Task: estimate the r2SCAN meta-GGA result for AgSnF$_{6}$ in No. 2 (remark: the magnetic order is undecided).
Answer: site magnetic moment (max.) 0.63 Bohr magnetons and magnetisation μ$_{0M}$ 0.10 T

Q: What does OFR2 give for TcNi$_{7}$ in No. 225?
A: The site magnetic moment (max.) is 0.84 Bohr magnetons, the magnetisation μ$_{0M}$ is 0.50 T, the magnitude of the spin polarisation of the Fermi-level density of states is 24 % and the energy gain of the FM state over the most stable alternative spin configuration is 61 meV per magnetic atom.

Q: What does r2SCAN meta-GGA give for Ti4TaRe in C2/m (remark: the magnetic order is undecided)?
A: The site magnetic moment (max.) is 0.19 Bohr magnetons, the magnetisation μ$_{0M}$ is 0.00 T, the magnitude of the spin polarisation of the Fermi-level density of states is 0.00 % and the energy gain of the FM state over the most stable alternative spin configuration is -1 meV per magnetic atom.

Q: What does r2SCAN meta-GGA give for Y$_{6}$Co$_{2}$Ga in No. 71 (remark: the magnetic order is undecided)?
A: The site magnetic moment (max.) is 1.16 Bohr magnetons, the magnetisation μ$_{0M}$ is 0.00 T, the magnitude of the spin polarisation of the Fermi-level density of states is 0.00 % and the energy gain of the FM state over the most stable alternative spin configuration is -2 meV per magnetic atom.

Q: What does r2SCAN+rVV10 give for VTe in P4/nmm?
A: The site magnetic moment (max.) is 1.75 Bohr magnetons, the magnetisation μ$_{0M}$ is 0.00 T and the energy gain of the FM state over the most stable alternative spin configuration is -113 meV per magnetic atom.

Task: estimate the r2SCAN+U result for CrHfF$_{6}$ in No. 139.
Answer: site magnetic moment (max.) 3.17 Bohr magnetons, magnetisation μ$_{0M}$ 0.00 T and energy gain of the FM state over the most stable alternative spin configuration -1 meV per magnetic atom

Q: What does r2SCAN meta-GGA give for Dy$_{2}$Mo$_{2}$O$_{7}$ pyrochlore (remark: 4f moments left out)?
A: The site magnetic moment (max.) is 1.14 Bohr magnetons, the magnetisation μ$_{0M}$ is 0.35 T, the magnitude of the spin polarisation of the Fermi-level density of states is 100 % and the energy gain of the FM state over the most stable alternative spin configuration is 29 meV per magnetic atom.

Q: What does r2SCAN meta-GGA give for NdFeRu in No. 74 (remark: 4f moments left out; the magnetic order is undecided)?
A: The site magnetic moment (max.) is 2.90 Bohr magnetons, the magnetisation μ$_{0M}$ is 0.61 T, the magnitude of the spin polarisation of the Fermi-level density of states is 29 % and the energy gain of the FM state over the most stable alternative spin configuration is 3 meV per magnetic atom.